{"compound": "monoclinic Ti3HfN5", "space_group": "C2/m", "method": "r2SCAN", "energy of formation [eV per atom]": -1.81}
{"compound": "orthorhombic Ti15ScNaO32", "space_group": "Pmm2", "method": "B3LYP", "energy of formation [eV per atom]": -3.31}